r2SCAN-L gives Sc4C3 (I-43d) an electron effective mass of 0.19 m_e.